* Cr2Co5Ir [Amm2]: r²SCAN on-site magnetic moment m_Ir 0.46 μ_B
* Ca-Y-Ni compound CaY$_{2}$Ni$_{9}$ [R-3m]: r²SCAN on-site magnetic moment m_Ca -0.04 μ_B, on-site magnetic moment m_Y -0.07 μ_B
* Ti-Pd-Sn compound Ti$_{2}$Pd$_{2}$Sn [R-3m]: r²SCAN on-site magnetic moment m_Ti 0.82 μ_B, on-site magnetic moment m_Pd 0.05 μ_B, on-site magnetic moment m_Sn -0.04 μ_B
* La$_{2}$GdB$_{10}$O$_{19}$ [C2]: r²SCAN on-site magnetic moment m_Gd 6.89 μ_B